DFT results

- SrAs2 (P21/c): r²SCAN+rVV10 energy above the hull (EAH) 31 meV atom⁻¹, cohesive energy of the solid 3.60 eV per atom, density 4.83 g/cm^3